* gaseous Ru(PH3)⁻, doublet, anion of: (phosphine)ruthenium: ωB97X-D3(BJ) (remark: a ground state's spin is unsure) r(Ru-P) 2.113 Å
* gaseous Ru(PH3), name: (phosphine)ruthenium: ωB97X-D3(BJ) (remark: a species has a lower, rearranged form) r(Ru-P) 2.146 Å